Crystal, System, Theory, Remark, Result
"hydroxylated monoclinic (1̄11) HfO₂ with surface densities of 2.3 × 10¹⁴ cm⁻² terminal OH, 2.3 × 10¹⁴ cm⁻² bridging OH and 2.3 × 10¹⁴ cm⁻² H₂O", "C atom (in C9H17N2Zr; bonded to H, 2 C and Zr; one of 5 alike) of the adsorbed product of the step O-H* + ZrCp(NMe2)3 → O-Zr(C5H5)(NMe2)2* + HNMe2, areal coverage of 0.76 per square nanometer", PBEsol ΔSCF on r²SCAN+rVV10 geometries, "its lab check passed, but had no case like this; the product may have lower forms", "C 1s core-level binding energy (CLBE, from the surface's pre-adsorption vacuum level, aligned to one measured peak) 289.37 eV"
"SiO₂(101) (α-cristobalite, 4.9 single silanols/nm²)", "band of the Si-O stretch of OH bonded to Si (mixed with the rock of CH3 bonded to C; motion of the slab's own bonds; the higher in wavenumber of 2 such; 2 modes per cell) at the reacting site after the step O-SiMe3* + ZnEt2 → O-ZnEt* + SiMe3Et (earlier: SiMe3(NMe2) binds at O-H and loses NMe2 as HNMe2), cell area 1.6 nm²", r²SCAN+rVV10, the product may have lower forms, "average length of the stretching bonds 1.627 Å; interatomic force constant along the bond axis, from the Cartesian Hessian 26.5 eV/Å²; share of the assigned vibration in the band 40 %"